Calculated properties

C adatom layer on the (111) face of rhodium, lateral cell area: 1.01 nm² by rev-vdW-DF2 (remark: a forced packing, past saturation) → work function at a coverage of 13.9 per nm² 6.05 eV, average QTAIM (Bader) charge per adsorbate at 13.9 nm⁻² -0.23 e
AlNi (space group Pm3̄m, no. 221), free-standing 0.61 nm thick (110) film, slab of 3 atomic layers, ordered O adlayer (8.6 atoms/nm²) on the top surface by RPBE on rescaled r2SCAN geometries (remark: this method missed its lab check on elements' work functions) → work function Φ averaged over both faces 5.07 eV
Br adatom layer on the (110) face of tungsten, lateral cell area: 1.14 nm² by rev-vdW-DF2 → work function at a coverage of 8.8 per nm² 4.74 eV, average QTAIM (Bader) charge per adsorbate at 8.8 nm⁻² -0.45 e, work function at a coverage of 10.5 per nm² 4.94 eV, average QTAIM (Bader) charge per adsorbate at 10.5 nm⁻² -0.42 e
surface-bound CH on the (110) facet of molybdenum, lateral cell area: 1.12 nm² by rev-vdW-DF2 → work function at a coverage of 7.1 per nm² 4.54 eV, average QTAIM (Bader) charge per adsorbate at 7.1 nm⁻² -0.91 e, work function at a coverage of 8.9 per nm² 4.47 eV, average QTAIM (Bader) charge per adsorbate at 8.9 nm⁻² -0.88 e, work function at a coverage of 10.7 per nm² 4.49 eV, average QTAIM (Bader) charge per adsorbate at 10.7 nm⁻² -0.84 e
surface-bound PF₃ on the (0001) facet of ruthenium, lateral cell area: 1.02 nm² by rev-vdW-DF2 → work function at a coverage of 6.9 per nm² 5.76 eV, average QTAIM (Bader) charge per adsorbate at 6.9 nm⁻² -0.06 e